DFT results

- AlZrTe in P4/nmm: r2SCAN+rVV10 magnetization M 0.00 Bohr magnetons per atom
- Al44MgThSi14 in P2, No. 3: r2SCAN meta-GGA theoretical density 3.15 g/cm³, E_hull (compound itself excluded from the hull) 165 meV/atom, cohesive energy per atom 3.72 eV atom⁻¹, electronic DOS g(EF) 0.36 per eV per atom
- Hf3SmCaN5 in R3m, No. 160: r2SCAN meta-GGA heat of formation -1.87 eV atom⁻¹
- PdNbTe5 in Pmma, No. 51: r2SCAN+rVV10 magnetization M 0.00 Bohr magnetons per atom
- Ga36AsN35 in P3m1, No. 156, H_i: r2SCAN, against HSE06's band edges donor CTL below the CB minimum 0.53 eV, energy of the defect's acceptor level (E_VBM = 0) 1.96 eV, min(ET − EV, EC − ET) for the deepest defect level 0.53 eV, formation energy of H_i⁺ at the VBM 0.57 eV
- apatite-type Ba5As3O12F: r2SCAN meta-GGA heat of formation -2.64 eV atom⁻¹
- TiHfO4 in P2/c, No. 13: derived from the study of a defect (r2SCAN, against HSE06's band edges), and from the study of self-trapping (r2SCAN, with the carrier's self-interaction removed) ΔE for replacing h⁺ with H⁺ -1.83 eV
- In3Ir2OsLa3 in P-62m, No. 189: r2SCAN meta-GGA shear elastic modulus 26 GPa, Young's modulus of elasticity 73 GPa
- InYS2 in R-3m, No. 166: r2SCAN meta-GGA shear elastic modulus 26 GPa, Young's modulus of elasticity 66 GPa
- ThLi2Te3 in Fddd, No. 70: r2SCAN meta-GGA heat of formation -1.31 eV atom⁻¹
- BiCuK2 in Cmcm, No. 63: r2SCAN meta-GGA compression modulus 18 GPa
- MgFeO2 in Pmmn: r2SCAN+U shear elastic modulus 72 GPa, Young's modulus of elasticity 190 GPa
- Zn2Ni9W in I4/mmm, No. 139: r2SCAN meta-GGA atomic volume 11.3 Å^3/atom
- VHoO4 in I41/amd, No. 141: r2SCAN+rVV10 (remark: 4f moments left out) magnetization M 0.00 Bohr magnetons per atom
- RbCa2Mo2O8(OH)·H2O in Cm, No. 8: r2SCAN meta-GGA energy gain on self-trapping of an excess electron 1.07 eV, self-trapped electron level depth 2.24 eV
- NiMg3SbTe2 in R3m, No. 160: r2SCAN+rVV10 magnetization M 0.00 Bohr magnetons per atom
- BeLi4O3 in P-1, No. 2: r2SCAN meta-GGA atomic volume 8.2 Å^3/atom
- LaAl3C3 in P63mc, elements: metals: r2SCAN meta-GGA ΔE for the lowest-energy site swap of two unlike atoms 2.94 eV
- ZnCaS2 in Pna21, No. 33, Va_S: the study of a defect in DD-RSH-CAM (with r2SCAN's lattice and size correction) donor ionization energy of the anion vacancy relative to the conduction band edge from DD-RSH-CAM 2.20 eV, defect acceptor level above the VBM (DD-RSH-CAM) 3.91 eV, depth of the deepest CTL from the closest band edge (DD-RSH-CAM functional) 2.20 eV
- Ga6MoTi in Cmcm, No. 63: r2SCAN meta-GGA atomic volume 15.3 Å^3/atom
- AlPt2Na in Cmcm, No. 63: r2SCAN+rVV10 atomic volume 16.5 Å^3/atom
- (112) Rh2SmGe2 surface in I4/mmm, No. 139: RPBE ΔE_O (RPBE) 0.07 eV, ΔE_ads(CO) at the RPBE level -1.49 eV, RPBE-calculated ΔE_ads(O) − ΔE_ads(CO) 1.56 eV
- LiAsTeO6 in P-31c, No. 163, face: (0 0 1): a learned potential, on slabs that it relaxed and DFT didn't area-weighted surface energy of the Wulff shape (MLIP-relaxed slabs, no DFT relaxation) 0.72 J m-2, relative area of the predominant {hkl} family on the equilibrium crystal shape (ECS), from MLIP-optimized slabs without DFT reoptimization 47 %, flatness of the Wulff construction from slabs optimized with a machine-learned interatomic potential and not with DFT 2.97, elongation of the Wulff construction from slabs optimized with a machine learning interatomic potential but not with DFT 1, ECS sphericity from MLFF-relaxed slabs without DFT relaxation 0.78, A({001})/A_total in the Wulff construction (slabs relaxed by MLIP only, not DFT) 47 %
- Sn14Ti4RhBiO40 in P-1, No. 2: r2SCANh heat of formation -2.04 eV atom⁻¹
- inverse spinel Mg2TiO4 in Imma: r2SCAN meta-GGA theoretical density 3.56 g/cm³, E_hull (compound itself excluded from the hull) 26 meV/atom, cohesive energy per atom 5.92 eV atom⁻¹ [measured: Mg2TiO4 (spinel, Fd-3m): density = 3.53 g/cm³ (X-ray density)]
- TiMo2Au in P4/nmm: r2SCAN meta-GGA magnetization M 0.00 Bohr magnetons per atom
- Nb2Te3SeI4 in P1, No. 1: r2SCAN+rVV10 shear elastic modulus 13 GPa, Young's modulus of elasticity 33 GPa
- GaInTe3 in Cc, No. 9: HSE06 hybrid DFT theoretical band gap Eg 1.50 eV
- (112) MoHfSi surface in Pnma, No. 62: r2SCAN meta-GGA E_vac − EF 4.26 eV
- CsK2SnBS5 in C2/c: r2SCAN+rVV10 atomic volume 28.0 Å^3/atom
- Mo6MgCaS8 in P1, No. 1: r2SCAN meta-GGA compression modulus 75 GPa
- Zn4Se3S in R3m, No. 160: r2SCAN meta-GGA shear elastic modulus 31 GPa, Young's modulus of elasticity 81 GPa